DFT results

Within r²SCAN+U, Sr10Ni5O19 in Immm is found to have a formation energy of -2.23 eV per atom.